| formula | system | functional | remark | result |
|---|---|---|---|---|
| H adatom on the ferromagnetic Co(0001) surface | 5 H* per cell, areal density 10.5 nm⁻², weakest-binding H at its minimum-energy site, other H* staying adsorbed | rev-vdW-DF2 | - | H height above the topmost atoms of the clean surface 0.97 Å; closest hydrogen–cobalt contact distance 1.70 Å; distance between H and its nearest H neighbour in the adsorbed layer 2.54 Å; q_Bader(H) -0.25 e; change in the total magnetic moment of the slab -1.4 μB |
| H in place of one Al atom in the top plane of the Al-terminated NiAl(100) surface | H sits at the side of the vacancy, whose formation is included | rev-vdW-DF2 | metastable, as the impurity lies lower away from the site | H height above the topmost atoms of the clean surface -0.37 Å; deviation of the hydrogen atom from the regular lattice position 1.18 Å; closest hydrogen–nickel contact distance 1.66 Å; closest hydrogen–aluminum contact distance 1.94 Å; q_Bader(H) -0.36 e; largest shift in a host atom's position 0.14 Å |
| adsorbed H atom on the Mo(100) surface | 12 H* per cell, areal density 15.1 nm⁻², weakest-binding H at its minimum-energy site, other H* staying adsorbed | rev-vdW-DF2 | - | H height above the topmost atoms of the clean surface 1.09 Å; closest hydrogen–molybdenum contact distance 1.87 Å; d(H–nearest H) 2.24 Å; distance between H and its nearest H neighbour in the adsorbed layer 2.24 Å; q_Bader(H) -0.36 e |